Calculated properties

## Ge3Si (space group P3m1), -2.25% biaxial strain in the (0001) plane
DFT-PBEsol results
a-axis length: 3.876 Å
c-axis length: 13.12 Å
density: 4.784 g/cm^3
mean nearest-neighbor separation: 2.394 Å
shortest Ge nearest-neighbour distance: 2.399 Å
longest Ge bond length in the first coordination shell: 2.460 Å

## orthorhombic K4As3 (space group Cmcm)
DFT-PBE results
a-axis length: 5.123 Å
lattice constant b: 11.78 Å
c-axis length: 15.81 Å
density: 2.654 g/cm^3
mean nearest-neighbor separation: 3.013 Å

## tetragonal BaBiO2Br (space group I4mm)
DFT-PBEsol results
a-axis length: 4.059 Å
c-axis length: 13.51 Å
density: 6.838 g/cm^3
mean nearest-neighbor separation: 2.546 Å
shortest Bi nearest-neighbour distance: 2.243 Å
longest Bi bond length in the first coordination shell: 2.243 Å

## MgB2CrO6 (space group R-3)
PBE+U results
a-axis length: 4.649 Å
c-axis length: 14.60 Å